{"formula": "Sn2Nb2O7", "sg": "C2/m", "case": "(010) surface, ending in Sn over 2 O, from the bulk band edges", "xc": "r²SCAN", "ionization potential [eV]": 5.30}
{"formula": "Na3La2(BO3)3(010) surface", "sg": "Amm2", "case": "LaB-terminated, with O beneath, from the bulk band edges", "xc": "r²SCAN", "ionization potential [eV]": 4.07}
{"formula": "CuPO3F(010) surface", "sg": "P-1", "case": "terminated by half a layer of O, with CuO, F, P, O, half a layer of O and F beneath, from the bulk band edges", "xc": "r²SCAN", "ionization potential [eV]": 7.29}
{"formula": "YSbF8(101) surface", "sg": "P2_1/m", "case": "terminated by 2 F, with 2 F and F beneath, from the bulk band edges", "xc": "HSE06", "ionization potential [eV]": 11.09}
{"formula": "LaMn4O(BO3)3(010) surface", "sg": "Cm", "case": "O-terminated, with B beneath, from the bulk band edges", "xc": "HSE06", "ionization potential [eV]": 7.36}
{"formula": "cubic perovskite RbCdF3(100) surface", "case": "CdF2-terminated, with RbF beneath, from the bulk band edges", "xc": "HSE06", "ionization potential [eV]": 7.44}
{"formula": "AgBiCr2O8", "sg": "I-4", "case": "(112) surface, ending in O over O and O, from the bulk band edges", "xc": "r²SCAN", "ionization potential [eV]": 7.12}
{"formula": "MgZn2BeO4(110) surface", "sg": "I-42m", "case": "O-terminated, with 2 Zn beneath, from the bulk band edges", "xc": "r²SCAN", "ionization potential [eV]": 6.36}